DFT results

* Sn-doped BP (F-43m, 6.25% of B sites substituted, 2.7×10²¹ cm⁻³), periodic array of neutral dopants, at the undoped r2SCAN lattice, no spin-orbit coupling: r2SCAN (remark: not checked against measurements) relative band velocity at EF (doped/undoped, with the dopant-array band-folding correction) 0.99, spectral weight retained by the unfolded band at EF 83 %, Sn contribution to the band at the Fermi level 9.1 %, pre-doping band weight on the replaced atom at EF 2.4 %
* 3C-SiC crystal (F-43m) with 1.5×10²¹ manganese atoms per cubic centimeter incorporated on 3.12% of its silicon sites, periodic array of neutral dopants, at the undoped r2SCAN lattice, no spin-orbit coupling: r2SCAN (remark: not checked against measurements) v_doped/v_undoped (conduction band velocity, supercell folding corrected, at the filling level for one electron per dopant) 0.84, fraction of spectral weight remaining in the unfolded conduction band at the one-electron-per-dopant filling level 75 %, Mn character of the conduction band at the Fermi level corresponding to one electron per dopant 21 %, projection of the pristine host conduction band onto the atom the dopant replaces, at the Fermi energy assuming one electron per dopant 2.3 %
* 2H-MoS2 (P63/mmc) with N on 2.08% of the S sites (7.7×10²⁰ cm⁻³), bulk layered crystal, periodic array of neutral dopants, at the undoped r2SCAN+rVV10 lattice, no spin-orbit coupling: LAK on r2SCAN+rVV10 geometries (remark: not checked against measurements; the mass is rough, as the band is strongly mixed) relative band velocity at EF (doped/undoped, with the dopant-array band-folding correction) 0.87
* InSb (space group F-43m) doped with 2.3×10²⁰ cm⁻³ Mg occupying 1.56% of the In sublattice, periodic array of neutral dopants, at the undoped r2SCAN+rVV10 lattice, no spin-orbit coupling: LAK on r2SCAN geometries (remark: not checked against measurements) relative band velocity at EF (doped/undoped, with the dopant-array band-folding correction) 0.98, spectral weight retained by the unfolded band at EF 99 %, Mg contribution to the band at the Fermi level 0.1 %, pre-doping band weight on the replaced atom at EF 0.3 %
* Si3Ge (P-4m2) with Be on 6.25% of the Ge sites (7.5×10²⁰ cm⁻³), ordered alloy, periodic array of neutral dopants, at the undoped r2SCAN lattice, no spin-orbit coupling: TASK on r2SCAN geometries (remark: not checked against measurements) relative band velocity at EF (doped/undoped, with the dopant-array band-folding correction) 0.98, spectral weight retained by the unfolded band at EF 84 %, Be contribution to the band at the Fermi level 5.2 %, pre-doping band weight on the replaced atom at EF 2.1 %
* InAs (space group F-43m) doped with 5.6×10²⁰ cm⁻³ N occupying 3.12% of the As sublattice, periodic array of neutral dopants, at the undoped r2SCAN+rVV10 lattice, no spin-orbit coupling: TASK on r2SCAN geometries (remark: not checked against measurements) v_doped/v_undoped (conduction band velocity, supercell folding corrected, at the filling level for one electron per dopant) 0.94, fraction of spectral weight remaining in the unfolded conduction band at the one-electron-per-dopant filling level 73 %, N character of the conduction band at the Fermi level corresponding to one electron per dopant 2.3 %, projection of the pristine host conduction band onto the atom the dopant replaces, at the Fermi energy assuming one electron per dopant 1.3 %
* InSb (space group F-43m) doped with 4.5×10²⁰ cm⁻³ Sc occupying 3.12% of the In sublattice, periodic array of neutral dopants, at the undoped r2SCAN+rVV10 lattice, no spin-orbit coupling: TASK on r2SCAN geometries (remark: not checked against measurements) v_doped/v_undoped (conduction band velocity, supercell folding corrected, at the filling level for one electron per dopant) 0.91, fraction of spectral weight remaining in the unfolded conduction band at the one-electron-per-dopant filling level 84 %, Sc character of the conduction band at the Fermi level corresponding to one electron per dopant 8.0 %, projection of the pristine host conduction band onto the atom the dopant replaces, at the Fermi energy assuming one electron per dopant 1.5 %
* MgZnO2:Nb (space group Pmc2₁) with Nb substituting 6.25% of Zn, [Nb_Zn] = 1.3×10²¹ cm⁻³, ordered alloy, periodic array of neutral dopants, at the undoped r2SCAN lattice, no spin-orbit coupling: LAK on r2SCAN geometries (remark: not checked against measurements) relative band velocity at EF (doped/undoped, with the dopant-array band-folding correction) 0.97, spectral weight retained by the unfolded band at EF 94 %, Nb contribution to the band at the Fermi level 3.0 %, pre-doping band weight on the replaced atom at EF 2.0 %
* GaAs (space group F-43m) doped with 6.9×10²⁰ cm⁻³ Al occupying 3.12% of the Ga sublattice, periodic array of neutral dopants, at the undoped r2SCAN lattice, no spin-orbit coupling: r2SCAN (remark: not checked against measurements) v_doped/v_undoped (conduction band velocity, supercell folding corrected, at the filling level for one electron per dopant) 0.99, fraction of spectral weight remaining in the unfolded conduction band at the one-electron-per-dopant filling level 99 %, Al character of the conduction band at the Fermi level corresponding to one electron per dopant 0.7 %, projection of the pristine host conduction band onto the atom the dopant replaces, at the Fermi energy assuming one electron per dopant 1.9 %
* Ge-doped BP (F-43m, 6.25% of B sites substituted, 2.7×10²¹ cm⁻³), periodic array of neutral dopants, at the undoped r2SCAN lattice, no spin-orbit coupling: HSE06 on r2SCAN geometries (remark: not checked against measurements) relative band velocity at EF (doped/undoped, with the dopant-array band-folding correction) 1.03, spectral weight retained by the unfolded band at EF 88 %, Ge contribution to the band at the Fermi level 8.5 %, pre-doping band weight on the replaced atom at EF 2.4 %
* InAlP2 in space group P-4m2 doped to 6.8×10²⁰ cm⁻³ with Te on the P sublattice (3.12% of sites), ordered alloy, periodic array of neutral dopants, at the undoped r2SCAN lattice, no spin-orbit coupling: LAK on r2SCAN geometries (remark: not checked against measurements) relative band velocity at EF (doped/undoped, with the dopant-array band-folding correction) 1, spectral weight retained by the unfolded band at EF 91 %, Te contribution to the band at the Fermi level 2.4 %, pre-doping band weight on the replaced atom at EF 1.2 %
* AlP (F-43m) with C on 6.25% of the P sites (1.5×10²¹ cm⁻³), periodic array of neutral dopants, at the undoped r2SCAN lattice, no spin-orbit coupling: LAK on r2SCAN geometries (remark: not checked against measurements) relative band velocity at EF (doped/undoped, with the dopant-array band-folding correction) 0.98, spectral weight retained by the unfolded band at EF 97 %, C contribution to the band at the Fermi level 3.4 %, pre-doping band weight on the replaced atom at EF 5.1 %